Calculated properties

| Compound | Case | Theory | Remark | Backward activation energy from the adsorbed product complex [eV] |
|---|---|---|---|---|
| α-cristobalite SiO<sub>2</sub>(101) surface with 4.9 single silanol groups/nm² | reaction O-SiCl3* + H2O + pyridine → O-SiCl2(OH)* + pyridine·HCl (co-reactant's ligand exchange; following O-H* + SiCl4 → O-SiCl3* + HCl; the grafted Si is bonded to one O of the surface), calculated in a cell of 1.63 square nanometers | HSE06-D3(BJ)//r2SCAN+rVV10 | r2SCAN+rVV10 missed its lab check on barriers; a higher saddle may lie on the way; the saddle covers only a later part of the step; the saddle covers only part of the step | 0.67 |